HSE06 + SOC gives n-type conduction in orthorhombic Sn₂CaO₄ (Imma, #74) a thermoelectric power (TEP) at 900 K with doping of 1e+18 per cubic centimetre of -662 μV K⁻¹, a thermoelectric power (TEP) at 900 K with doping of 1e+19 per cubic centimetre of -465 μV K⁻¹, a thermoelectric power (TEP) at 900 K with doping of 1e+20 per cubic centimetre of -277 μV K⁻¹ and a thermoelectric power (TEP) at 900 K with doping of 1e+21 per cubic centimetre of -111 μV K⁻¹.

HSE06 + SOC gives electrons in Sr4SeS3 (P4/mmm) a thermoelectric power (TEP) at 900 K with doping of 1e+18 per cubic centimetre of -633 μV K⁻¹, a thermoelectric power (TEP) at 900 K with doping of 1e+19 per cubic centimetre of -435 μV K⁻¹, a thermoelectric power (TEP) at 900 K with doping of 1e+20 per cubic centimetre of -242 μV K⁻¹ and a thermoelectric power (TEP) at 900 K with doping of 1e+21 per cubic centimetre of -81 μV K⁻¹.